Mg2 Ni1 O4 Zn1 (space group Cmmm) by r2SCAN (remark: not the ground state) => bulk modulus 185 GPa
As1 Ga4 N1 P2 (space group Pm), neutral gallium-on-phosphorus antisite defect (Ga_P) (site 2 of 2), 32-atom cell by r2SCAN => mean outward shift of the defect site's first shell of neighbours 0.071 Å, largest shift of a host atom 0.186 Å
H6 Na4 Ru1 (space group R-3c), rhenium replacing ruthenium (Re_Ru), 1 in 4 by PBEsol+SOC (remark: doubtful) => net spin moment of the cell 0.476 μB, largest spin moment on one atom 0.370 μB, largest orbital moment on one atom, in size 0.502 μB
(11-20) C2 Hf1 Sc3 Sn2 surface (space group P3m1), 5.0 Å film by PBEsol => density of states within about 0.2 eV of the Fermi level 0.682 states/eV per atom
Co3 Ni1 Si4 Zr4 (space group Pm) by PBEsol => density of states within about 0.4 eV of the Fermi level 0.705 states/eV per atom, energy of mixing from ZrCoSi and ZrNiSi in the Pnma structure 5.008 meV/atom
Sb4Te3 (space group R-3m), Cr substituting for Sb (3-fold site), 1 in 16 by PET-OMat-S (machine-learned potential) => substitution energy 1.25 eV
Hg1 Mg5 O6 (space group C2/m) by r²SCAN+D3(BJ) => volume 10.1 Å³ per atom
Cu4 Hf3 Si2 (space group P-62m), silver replacing copper (Ag_Cu) (12-fold site), 1 in 12 by HSE06 => density of states within about 0.4 eV of the Fermi level 0.262 states/eV per atom
CoAgCu2 (space group R3m) by PBEsol => density of states within about 0.2 eV of the Fermi level 0.709 states/eV per atom, mean Fermi velocity 4.108 10⁵ m/s, spin polarisation near the Fermi level -56.38 %, largest spin moment on one atom 1.706 μB
(001) Cu1 Mg1 P1 surface (space group P4/nmm), 18.3 Å film by HSE06 => calculated band gap 0.84 eV
La9In3N2 (space group P-3m1), neutral C interstitial, 28-atom cell by r²SCAN+SOC => density of states within about 0.4 eV of the Fermi level 0.645 states/eV per atom
BaLaAl2O6 (space group Fm-3m) by HSE06 => density of states within about 0.4 eV of the Fermi level 0.560 states/eV per atom
(10-11) Al2 Ge2 O8 Sr1 surface (space group P-3), 11.9 Å film by vdW-DF3-opt1 => ionization energy 6.21 eV
Ge2S3Se (space group Cm), Te substituting for Se, 1 in 6 by MACE-MPA-0 (machine-learned potential) (remark: doubtful: it includes the strain energy of another functional's geometry) => substitution energy 0.40 eV
Al1 Ca2 Ni3 Si4 (space group P-4m2), neutral nickel-site vacancy (V_Ni) (5-fold site), 30-atom cell by OFR2 => density of states within about 0.4 eV of the Fermi level 0.407 states/eV per atom
Ac2 Cl8 Cs1 K1 (space group Imma) by PBEsol (remark: doubtful) => hole mass (harmonic mean over directions) 4.546 m_e
SnGe9Si6 (space group R3m), neutral Ge vacancy (site 7 of 9), 48-atom cell, from the pure elements by LDA (remark: doubtful: it includes the strain energy of another functional's geometry) => formation energy 2.45 eV
In2 N3 Sc1 (space group Immm) by HSEsol => calculated band gap 1.85 eV
Co2 Ge2 Zr1 (space group Fmmm) by HSE06 => elastic constant C33 316.2 GPa, elastic constant C44 103.4 GPa, Poisson's ratio (Hill average) 0.264, longitudinal speed of sound in a polycrystal 6.207 km/s, transverse speed of sound in a polycrystal 3.514 km/s, elastic Debye temperature 480.3 K
Fr1 Ga1 S2 (space group C2/c) by HSE06 => lattice constant a 7.691 Å, lattice constant b 12.60 Å, lattice constant c 5.950 Å, density 4.446 g/cm³, mean distance to the nearest neighbour 2.659 Å, β of the conventional cell 112.4 °
Sn3Ge13 (space group Cm), neutral Ge vacancy (site 7 of 13), 48-atom cell, Sn-rich by PBEsol (remark: doubtful: a label or description may not fit the structure that was computed) => formation energy 1.80 eV
Ir1 Pt1 Sn4 Sr2 (space group Amm2) by HSE06 => density of states within about 0.4 eV of the Fermi level 0.317 states/eV per atom
(100) Bi1 Br1 Mn1 S2 surface (space group C2/m), 12.5 Å film by LDA (remark: not the ground state; doubtful: the gap is so narrow that the bands may be crossed or inverted) => calculated band gap 0.03 eV
W2Se3Te (space group P2/m), sheet, 2 layers by LDA => cleavage energy 0.32 J/m²